Calculated properties

Calculations on the reaction Ir(hfac)* + O* → Ir* + CF3C(O)2CHC(CF3)O* on Ir(100) (hfac: hexafluoroacetylacetonate) with r²SCAN+rVV10//rev-vdW-DF2 (remark: this method puts whole depositions too far uphill) yield a reaction energy at infinite separation of the adsorbed species of 0.54 eV.

Calculations on the reaction Si-O + HCl → Si-Cl + H-O of one molecule with one Si-O bond in H-containing amorphous SiOCN (11 at.% H, simulated as Si40O40N18C10H14) (single site chosen for a low-energy transition state: bond length 1.62 Å, Si under attack with 3 O and 1 N neighbors, departing O with 2 Si neighbors and a bond angle of 111°) with r²SCAN+rVV10 (remark: this method missed its lab check on reaction energies; the glass is a bond-switching model; the attacked bond doesn't fully break) yield a ΔE_rxn (vs. free molecule + empty glass, negative = favourable) of 0.11 eV.

Calculations on the etch step COF2(g) → COF (on 1 As) + F (on 1 In) (COF2 breaking its C-F bond) on bare (110) surface of In0.5Ga0.5As (supercell cross-section 1.46 nm²) with rev-vdW-DF2//r²SCAN+rVV10 (remark: not checked against measurements; the alloy is an ordered stand-in) yield an energy change on forming the product from the separated reactants of -0.80 eV.

Calculations on the reaction Al(Me-amd)Cl* → Al(Me-amd)* + Cl* on Al/Cu-terminated η2-CuAl(001) (axes b < c < a) (Me-amd: N,N'-dimethylacetamidinate) with rev-vdW-DF2 (remark: this method puts whole depositions too far uphill) yield a reaction energy at infinite separation of the adsorbed species of 0.75 eV.

Calculations on the reaction P-O + H2S → P-SH + H-O of one molecule with one P-O bond in phosphosilicate glass with one P to eight Si (modelled as Si32P4O74) (mean over 3 typical bonds) with r²SCAN on r²SCAN+rVV10 geometries (remark: the same calculation in r2SCAN+rVV10 missed its lab check on reaction energies; the glass is a bond-switching model) yield a ΔE_rxn (vs. free molecule + empty glass, negative = favourable) of 1.27 eV.

Calculations on the reaction NH2* → NH* + H* (ligand's decomposition on a metal; following NH3 → NH2* + H) on Cu(111) clean surface (periodic surface cell, 0.88 nm²) with RPBE//r²SCAN+rVV10 (remark: not checked against measurements) yield a Δ_rE of 0.71 eV and a reaction energy for forming the product at the most favourable site found of 0.63 eV.

With rev-vdW-DF2, we obtain for SiF4* → SiF3* + F* on Co/Si-terminated CoSi2(110) (remark: not checked against measurements) a reaction energy at infinite separation of the adsorbed species of -0.43 eV.

With optB88-vdW//rev-vdW-DF2, we obtain for the reaction Si2H6* → 2 SiH3* on Ru(0001) precovered with 5.9 Cl per nm² (1.02 nm² cell) (remark: not checked against measurements; an adsorbate has partly split; it may split as it lands) a reaction energy at infinite separation of the adsorbed species of -0.82 eV.

With RPBE//rev-vdW-DF2, we obtain for the Al(CH3)Cl2* fragmentation step giving AlCl2* + CH3* on a RuAl(110) slab with an Al/Ru mixed termination (remark: this method puts whole depositions too far uphill) a reaction energy at infinite separation of the adsorbed species of 0.12 eV.

With optB88-vdW//rev-vdW-DF2, we obtain for AlClI2(a) → AlI2(a) + Cl(a) on the Al-terminated (100) face of NiAl (remark: this method puts whole depositions too far uphill; an adsorbate has partly split) a reaction energy at infinite separation of the adsorbed species of -0.11 eV.

Calculations on the reaction SiF* → F* + Si* on Si-terminated tetragonal WSi2(112) precovered with 4.8 Cl per nm² (cell cross-section 1.24 nm^2) with RPBE//rev-vdW-DF2 (remark: not checked against measurements; the surface itself rearranges; the layer rearranges into a higher form than its reference, and a lower one may exist) yield a reaction energy at infinite separation of the adsorbed species of 0.42 eV.

Calculations on the reaction cyclo[C(CH)CCCHCH]* → CHCCHCHCC* on Al-terminated D023-ZrAl3(110) with rev-vdW-DF2 (remark: not checked against measurements) yield a reaction energy at infinite separation of the adsorbed species of 0.69 eV.

With PBE0-D3(BJ) on r²SCAN+rVV10 geometries, we obtain for the reaction Si-O + H2 → Si-H + H-O of one molecule with one Si-O bond in SiOₓ (amorphous, x = 1.75, cell formula Si40O70) (site selected as typical, Si–O distance 1.61 Å, first shell of 4 O for the attacked Si and 2 Si for the leaving O, Si–O–Si = 123°) (remark: the same calculation in r2SCAN+rVV10 missed its lab check on reaction energies; the glass is a bond-switching model) a ΔE_rxn (vs. free molecule + empty glass, negative = favourable) of 1.86 eV.

With r²SCAN+rVV10//rev-vdW-DF2, we obtain for the reaction SiH3CH3* → SiH2CH3* + H* on Si-terminated MnP-type RhSi(011) (axes b < a < c) precovered with 4.4 PF3 per nm² (1.58 nm² cell) (remark: not checked against measurements) a reaction energy at infinite separation of the adsorbed species of -0.80 eV.

With r²SCAN+rVV10, we obtain for the reaction Br* + H* → HBr(g) (recombinative desorption) at two neighbouring rebonded atoms at a step's foot (Si-Br and Ge-H) on H-covered Si(001)-(2×1) with rebonded SB step edges, apart from the reacting sites (periodic surface cell, 4.73 nm²) (remark: not checked against measurements) a ΔE_rxn (separated products) of 2.92 eV.

Calculations on the reaction Pt(CH3)(cod)* → Pt(cod)* + CH3* on Pt(111) (cod: 1,5-cyclooctadiene) with RPBE//rev-vdW-DF2 (remark: this method puts whole depositions too far uphill) yield a reaction energy at infinite separation of the adsorbed species of -1.31 eV.

Calculations on the reaction Ni(iPr-dad)* → Ni* + iPr-dad* on Ni/Si-terminated NiSi(010) (axes b < a < c) (iPr-dad: 1,4-diisopropyl-1,4-diazabutadiene) with r²SCAN+rVV10//rev-vdW-DF2 (remark: this method puts whole depositions too far uphill; the surface itself rearranges) yield a reaction energy at infinite separation of the adsorbed species of -0.27 eV.

Calculations on SiI3CH3(ads) → CH3(ads) + SiI3(ads) on HfSi(210) (Si termination, cell axes b < c < a) with RPBE//rev-vdW-DF2 (remark: not checked against measurements; an adsorbate has partly split) yield a reaction energy at infinite separation of the adsorbed species of 0.29 eV.

With optB88-vdW//rev-vdW-DF2, we obtain for the reaction Ni(CH3N(CH2)CH2CH(CH3)O)(dmap)* → Ni(dmap)* + CH3N(CH2)CH2CH(CH3)O* on Ni(111) (dmap: 1-dimethylamino-2-propoxide) (remark: this method puts whole depositions too far uphill) a reaction energy at infinite separation of the adsorbed species of -0.06 eV.

With r²SCAN+rVV10//rev-vdW-DF2, we obtain for RhCl(CO)* dissociation into RhCl* and CO* on Rh(100) (remark: this method puts whole depositions too far uphill) a reaction energy at infinite separation of the adsorbed species of 0.17 eV.

Calculations on the reaction N-H* + SiH2(NEt2)2 → N-SiH2(NEt2)* + HNEt2 (first ligand exchange) on Si(100)-(2×1), with one NH2 and one H on each dimer, and every NH2 on the same side of the row (1.18 nm² cell) with RPBE//r²SCAN+rVV10 (remark: not checked against measurements; the by-product is still bonded) yield an E(adsorbed products before desorption) − E(separated reactants) of 1.41 eV and an energy of desorption of the volatile reaction product of -0.77 eV.

With RPBE//r²SCAN+rVV10, we obtain for the reaction WF6 → WF5* + F* (dissociative adsorption) on bare Nb(110) (1.23 nm² cell) (remark: not checked against measurements) a ΔE_rxn from the separated reactants to the product, at the most favourable site found of -2.33 eV.

Calculations on the reaction O-V(NEtMe)3* → O-V(NEtMe)(NMeCHMe)* + HNEtMe (hydrogen transfer between ligands; following O-H* + V(NEtMe)4 → O-V(NEtMe)3* + HNEtMe; the grafted V is bonded to one O of the surface) on alpha-cristobalite SiO2 (101) surface, single silanol coverage 4.9 /nm² (periodic surface cell, 1.63 nm²) with HSE06-D3(BJ)//r²SCAN+rVV10 (remark: not checked against measurements) yield a ΔE_rxn (separated products) of 1.65 eV, an E_rxn to the isolated products, best site sampled of 1.53 eV, an energy of reaction to the adsorbed products (desorption not included) of 0.76 eV and a desorption energy of the volatile product of 0.89 eV.

With r²SCAN+rVV10//rev-vdW-DF2, we obtain for Hf(NH2)Cl2* → Hf(NH)Cl2* + H* on Hf/N-terminated HfN(100) (remark: this method puts whole depositions too far uphill) a reaction energy at infinite separation of the adsorbed species of -0.57 eV.

Calculations on SiF2I2(ads) → SiFI2(ads) + F(ads) on clean Si-terminated ZrSi2(021), axes c < a < b with rev-vdW-DF2 (remark: not checked against measurements) yield a reaction energy at infinite separation of the adsorbed species of -0.94 eV.

Calculations on the reaction CH3* + H* → CH4(g) (recombinative desorption) at two bonded surface atoms (Ga-CH3 and As-H) on otherwise clean GaAs(110), strained by −1.5% in its plane (1.31 nm² cell) with HSE06-D3(BJ)//r²SCAN+rVV10 (remark: not checked against measurements) yield a ΔE_rxn (separated products) of -0.12 eV, an energy of reaction to the adsorbed products (desorption not included) of -0.34 eV and a desorption energy of the volatile product of 0.22 eV.

With r²SCAN+rVV10//rev-vdW-DF2, we obtain for the reaction HCOOH* → COOH* + H* on Mo(110) precovered with 3.6 PF3 per nm² (1.12 nm² cell) (remark: not checked against measurements) a reaction energy at infinite separation of the adsorbed species of -0.42 eV.

With HSE06-D3(BJ)//r²SCAN+rVV10, we obtain for the reaction C2H5* → H* + C2H4(g) (β-hydride elimination; the group's β H atom goes to the Si atom that bore the alkyl) at the two atoms of one dimer (Si-C2H5 and Si-H) on otherwise H-covered 3C-SiC(001)-2×1 (1.52 nm² cell) (remark: not checked against measurements; other bonds change too) a ΔE_rxn (separated products) of 3.25 eV, an energy of reaction to the adsorbed products (desorption not included) of 2.99 eV and a desorption energy of the volatile product of 0.26 eV.

Calculations on the reaction CH3* → CH2* + H* on Si-terminated Mo3Si(110) precovered with 7.4 CH3 per nm² (cell cross-section 1.35 nm^2) with r²SCAN+rVV10//rev-vdW-DF2 (remark: not checked against measurements; the layer rearranges into a lower form than its reference; the layer has a lower arrangement that the search missed) yield a reaction energy at infinite separation of the adsorbed species of 0.40 eV.

Calculations on the reaction O-H* + O-Zr(NEt2)3* → (O)2Zr(NEt2)2* + HNEt2 (later ligand exchange; following O-H* + Zr(NEt2)4 → O-Zr(NEt2)3* + HNEt2; the grafted Zr is bonded to two O of the surface) on monoclinic ZrO2(-111) hydroxylated to 4.5 bridging OH/nm² (slab area 1.33 nm² per cell) with r²SCAN+rVV10 (remark: not checked against measurements; other bonds change too) yield a reaction energy to the separated products of 1.30 eV and an energy of desorption of the volatile reaction product of 0.57 eV.

Calculations on the reaction Al-O + H2 → Al-H + H-O of one molecule with one Al-O bond in non-crystalline Al3O3N (one bond chosen for a low-lying TS, d(Al–O) = 1.9 Å, ∠Al–O–Al = 122° and 145° from this bond, 5 O on the attacked Al, 3 Al on the leaving O) with r²SCAN+rVV10 (remark: this method missed its lab check on reaction energies; a learned potential made the glass; the search is unsure in glasses with a metal; the molecule falls apart with no barrier) yield a ΔE_rxn (vs. free molecule + empty glass, negative = favourable) of 1.00 eV.

With r²SCAN+rVV10, we obtain for the etch step (*C)2(*CH)CH + Br(g) → (*C)2(*CH)C• + HBr(g) (Br• taking H) on H-terminated diamond(100)-(2×1) with one H per dimer atom (1.01 nm^2 surface supercell) (remark: not checked against measurements; without the halogen atom's spin-orbit coupling) a ΔE_r from isolated reactants to desorbed products of 0.55 eV.